{"formula": "c-Si", "case": "F–C complex (F_i–C_i), charge 0, spin 1/2, about Cs symmetry, nucleus: Si with 4 Si at 2.30 to 2.37 Å, 3.4 Å from the atom with the most spin, mean of 2 alike", "xc": "DD-PBE0 on HSE06 geometries", "remark": "sensitive to the k-mesh", "net spin on the atom (in its Voronoi cell) [electrons]": 0.044}